Calculated properties

HISS gives low-density a-InGaZnO<sub>4</sub> (5.53 g/cm³) with interstitial O (at a site where it rests at charge 0 as a peroxide ion, with O bonded to Ga at 1.86 Å, and O bonded to Zn at 2.12 Å, Zn at 2.14 Å, In at 2.22 Å, Fermi level at the conduction band minimum, against ½O2) (remark: a learned potential made the glass; not checked against measurements, and a related check on crystals missed; one site in one model; a lower form exists) a defect formation energy, q = -2 of -1.80 eV.
detailed balance with unit sticking on RPBE//rev-vdW-DF2 predicts that adsorbed RuO<sub>4</sub> on Al/Ru-terminated RuAl(110) (remark: the same calculation in rev-vdW-DF2 missed its lab check on binding energies) has a log₁₀ of the desorption rate coefficient in s⁻¹ at 200 °C of -25.9, a log₁₀ of the desorption rate coefficient in s⁻¹ at 300 °C of -18.3 and a log₁₀ of the desorption rate coefficient in s⁻¹ at 400 °C of -13.1.
ωB97X-D3(BJ) gives ReF<sub>6</sub> + Al(C<sub>2</sub>H<sub>5</sub>)<sub>3</sub> → Re(C<sub>2</sub>H<sub>5</sub>)F<sub>5</sub> + Al(C<sub>2</sub>H<sub>5</sub>)<sub>2</sub>F (gas-phase ligand exchange) an activation entropy at 298 K and 1 bar relative to the separated reactants on the doublet surface of -192.8 J/(mol K) and a change in zero-point energy on going from the free reactants to the doublet transition state of 10.1 kJ/mol.
HSE06-D3//r2SCAN+rVV10 predicts that SiMe3Cl adsorbed on bare 4H-SiC(11-20) (0.93 intact molecules per nm²) (remark: the same calculation in r2SCAN+rVV10 missed its lab check; at best metastable, as a reacted form is lower in r2SCAN+rVV10) has an energy of adsorption, negative when adsorption is favorable of -1.09 eV.
r2SCAN on HSE06 geometries gives Pd<sub>Ge</sub> in argutite (GeO<sub>2</sub>) (charge -1, spin 1/2, about C2h symmetry, nucleus: Pd with 6 O at 1.97 to 2.08 Å, part of the defect and with the most spin) a ∫(ρ↑ − ρ↓) dV over the atom's Voronoi cell of 0.655 electrons.
r2SCAN + transition-state theory gives H at an interstitial site in amorphous Ga-Zn oxide (Ga:Zn = 2:1 at. ratio) (168-atom supercell, sample 7) (remark: a learned potential made the glass; the activation energy is too high, to judge by measurements) an activation energy E<sub>a</sub> for diffusion of the defect with charge +1 between 100 and 400 °C of 0.93 eV and a lg(D<sub>0</sub> / cm² s⁻¹), charge state +1, Arrhenius fit over 100–400 °C of -2.7.
RPBE gives diffusion of the W vacancy along the (103)[010] symmetric tilt grain boundary in C11b WSi2 (remark: not checked against measurements) an energy barrier to migration along [010] of 4.05 eV, an energy barrier to migration along [-301] of 6.46 eV, a minimum migration barrier over directions, relative to the bulk value of -1.69 eV and a migration barrier in the easiest direction minus the bulk's, plus the segregation energy of -2.47 eV.
harmonic transition-state theory on r2SCAN+rVV10//rev-vdW-DF2 predicts that the reaction Cu(acac)2* + H* → Cu(acac)* + Hacac* on Al-terminated θ-CuAl2(001) precovered with 16.4 H per nm² (1.83 nm² cell, Hacac: acetylacetone (enol), acac: acetylacetonate) (remark: the same calculation in rev-vdW-DF2 missed its lab check on clean surfaces' barriers; the surface itself rearranges; the layer rearranges into a higher form than its reference, and a lower one may exist; may include a further rebuilding of the surface; only an estimate, as no saddle converged; may be too fast, as any rise to the separated fragments isn't counted; further bonds break past the saddle) has a log10 k<sub>fwd</sub> (s⁻¹ per site, unit coverages) at 200 °C of -6.0, a log10 k<sub>fwd</sub> (s⁻¹ per site, unit coverages) at 300 °C of -2.5 and a log10 k<sub>fwd</sub> (s⁻¹ per site, unit coverages) at 400 °C of -0.1.
LDA gives a bilayer of BiTeCl (Cl-Bi-Te from the bottom) on BiTeCl (Te-Bi-Cl from the bottom) in AbC CbA stacking (sites lettered from the bottom, anions in capitals) (remark: not checked against measurements) an energy measured from that of the AbC AcB stacking sequence of 73.57 meV per unit cell and a vertical distance between the nearest atomic planes of adjacent layers of 3.462 Å.
CCSD(T)//ωB97X-D3(BJ) predicts that the gas-phase reaction of Al(CH<sub>3</sub>CH(CH<sub>3</sub>)O)(CH<sub>3</sub>)<sub>2</sub> with HBr to form Al(CH<sub>3</sub>CH(CH<sub>3</sub>)O)(CH<sub>3</sub>)Br and CH<sub>4</sub> (remark: the same calculation in ωB97M-V missed its lab check on activation energies; its basis overbinds saddles with such heavy atoms, so the barrier is probably too low) has a ΔH‡(298 K) relative to separated reactants on the singlet surface of 10.1 kJ/mol.
HSE06 predicts that interstitial P in Ge4Se3S (space group P-1) (an ordered alloy) has a P–S nearest-neighbour bond length for charge +3 of 2.07 Å, a P–S nearest-neighbour bond length for charge +1 of 2.07 Å and a P–S nearest-neighbour bond length for charge -1 of 2.05 Å.
r2SCAN ΔSCF on r2SCAN+rVV10 geometries predicts that a surface Ga atom (bonded to 3 O, and to N of the adsorbate; level with the adsorbate-free surface's top heavy atom; Ga-O 1.78 to 1.88 Å, Ga-adsorbate N 2.05 Å) beside reacted SiMe2(NMe2)2 (split into C4H12NSi (on Ga and O) and C2H6N (on Ga)) on bare β-Ga2O3(010) (coverage 0.73 per nm²) (remark: its lab check passed, but had no case like this; the surface is metastable, as it has a lower form; other products may be lower) has a Ga 2p3/2 BE shift from the substrate signal of -0.19 eV, a Ga 2p3/2 BE shift from the substrate line (initial-state part only) of -0.06 eV and a final-state contribution to the Ga 2p3/2 core-level shift relative to the substrate peak of -0.13 eV.
r2SCAN+rVV10 with HSE06 band edges + a hydrogenic model with r2SCAN's band mass predicts that Au<sub>i</sub> in InSb (remark: an unsure finite-size correction; a lower state may be missing; spin-orbit coupling matters here, and is left out; less sure for a partly filled d or f shell; this method missed its lab check) has a (+1/0) donor level above the valence band of 0.36 eV and a (+1/0) donor level below the conduction band of 0.00 eV.
r2SCAN gives an O atom (bonded to 4 In; 2.61 Å from the defect) at an O vacancy (charge +2; the missing O was bonded to 4 In; nearest metals In at 2.1 Å, In at 2.4 Å, In at 2.6 Å, In at 3.1 Å and In at 3.1 Å) in amorphous In-Zn oxide (In:Zn = 5:1) (remark: not checked against measurements; a learned potential made the glass; without the cell's charged background, about 0.2 eV higher per unit of positive charge; with the core hole its sign may differ) an initial-state O 1s core-level binding energy shift relative to the O average in the defect-free film of 0.48 eV and a defect-induced initial-state shift in the O 1s binding energy of the same atom of 0.66 eV.
PBEsol gives the monoclinic P21/c phase of HfO<sub>2</sub> with 12.5% of its cations replaced by La, one adjacent cation plane after another along the c axis of the polar phase, and 3.12% of its O atoms removed for charge neutrality (unstrained Hf<sub>28</sub>La<sub>4</sub>O<sub>62</sub> supercell) (remark: not checked against measurements) a mean optical dielectric constant of 4.91.
ωB97M-V/SMD//B3LYP-D4 gives Ta–O bond scission in TaO(OH)<sub>2</sub>-OTaO(OH)<sub>2</sub>, a molecular model of Ta<sub>2</sub>O<sub>5</sub>, via acidic hydrolysis with H<sub>3</sub>O⁺ in water (reactants plus 2 explicit H2O, etchant conc. 1 M, hydrolysis route) (remark: this method missed its lab check; includes the metal's uptake of water; the metal may hold too few waters; forms with a further bridge, which can be much lower, were left out) a Gibbs free energy of association of the separated reactants into the reactant complex at 25 °C of -87.4 kJ/mol.
r2SCAN+rVV10 gives the etch step (*CH2)Si(CH3)3 + HF(g) → *CH3 + SiF(CH3)3(g) (HF breaking the last Si-C back bond) on hydroxylated (101) face of α-cristobalite (SiO<sub>2</sub>) bearing 4.9 Q³ silanols per nm² (1.63 nm² surface cell) a slab valence band maximum (VBM) including surface states, relative to vacuum, before reaction of -7.14 eV, a LUMO level of the slab before the etch step (E<sub>vac</sub> = 0) of -1.37 eV and a μ<sub>⊥</sub>(TS) − μ<sub>⊥</sub>(initial surface) per cell, positive toward the vacuum of 0.38 e Å.
HSE06 on r2SCAN geometries gives a Zn atom (bonded to 4 O at 1.95 to 2.04 Å) in amorphous indium zinc oxide with an atomic In:Zn ratio of 1:3 (non-defective cell, melt-quench realization 5) (remark: such values missed their lab check; a learned potential made the glass) a ⁶⁷Zn quadrupolar coupling constant C_Q of 17.7 MHz.
HSE06 + one-dimensional multiphonon theory gives Tc<sub>Si</sub> in β-Si<sub>3</sub>N<sub>4</sub> (total magnetic moment 2 μB for q = +1 and 1 μB for q = 0) (remark: such values missed their lab check badly, and real capture can be far faster) a direct MPE hole capture cross section at 300 K (initial charge 0) of 3.2e-19 cm², a direct MPE hole capture cross section at 150 K (initial charge 0) of 2.8e-19 cm², a direct MPE hole capture cross section at 450 K (initial charge 0) of 5.3e-19 cm², a hole capture coefficient C<sub>p</sub> at 300 K by direct multiphonon capture, initial charge state 0 of 3.8e-12 cm³/s and an apparent activation energy E<sub>σ</sub> for hole capture at charge 0, from the cross-section near 300 K of 0.02 eV.
RPBE on r2SCAN geometries gives Be substituted at the Mo position in non-crystalline MoN (site average) (remark: not checked against measurements; a learned potential made the glass) an energy of substitution with Be and Mo chemical potentials taken from the bulk elements of 0.03 eV.
PBEsol on HSE06 geometries gives the N<sub>O</sub>–In<sub>Zn</sub> pair in ZnO (spin-1/2 center with charge +1 and roughly C1 symmetry) a combined contribution of all indium atoms to the net spin magnetisation of 0.00 electrons, a combined contribution of all nitrogen atoms to the net spin magnetisation of 0.42 electrons, a combined contribution of all oxygen atoms to the net spin magnetisation of 0.40 electrons and a combined contribution of all zinc atoms to the net spin magnetisation of 0.18 electrons.
r2SCAN predicts that orthorhombic Pmc2₁ MgZnO<sub>2</sub> with In at 1.3×10²¹ cm⁻³ on 6.25% of Zn sites (neutral dopants arranged periodically in an ordered alloy, cell fixed to the undoped r2SCAN cell) (remark: not checked against measurements) has a mean Δa/a<sub>0</sub> (free cell) of 0.470 %, a relaxed-cell strain along a of 0.431 %, a lattice strain along b if the cell were freed of 0.523 %, a relative change in lattice parameter c on relaxing the cell of 0.457 %, a doping-induced linear strain coefficient β (ε = βN) of 3.55 Å^3 and a calculated lattice-strain contribution to the doping-induced band gap change of -0.046 eV.
ωB97M-V/SMD//B3LYP-D4 with 12 explicit outer waters and a learned potential's vibrations predicts that the aqueous conversion of [Ce(C2O4)2(H2O)5] (capped square antiprismatic, singlet, ligand bound by 4 carboxyl O) to [Ce(C2O4)2(H2O)4] (square antiprismatic, singlet, ligand bound by 4 carboxyl O) (balanced by liquid water; ligand, in any protonation state: oxalate) (remark: not checked against measurements; unsure by about 10 kJ/mol) has a standard Gibbs energy difference (products − reactants) at 25 °C of 8.0 kJ/mol.
HSE06 on r2SCAN geometries predicts that MgAl<sub>2</sub>O<sub>4</sub> (space group Fd-3m) (spinel, (111)[-1-12] shear, all other stress components relaxed) (remark: the same calculation in r2SCAN missed its lab check; in r2SCAN an instability sets in before the peak) has a theoretical strength in shear τ<sub>th</sub> (estimated at the strain of the r²SCAN stress peak) of 20.5 GPa.